First-principles data

Task: estimate the r2SCAN meta-GGA result for C interstitial migration in LiTaO3 (space group R3c, rhombohedral) (rhombohedral, -2 charge state) (remark: The lowest form's or the saddle's largest moves, in the smaller cell and then in HSE06, add up to over 0.8 Å, so HSE06's value is less sure).
Answer: ΔEm for 3D migration 1.04 eV

Task: estimate the r²SCAN+rVV10 result for a (001) slab of C10H4O4Pb (space group P-1, triclinic) (top layer Pb (out of PbO), then O (out of HO), H (out of HO), O (out of PbO) and C, from the bulk band edges).
Answer: E_vac − E_VBM 5.64 eV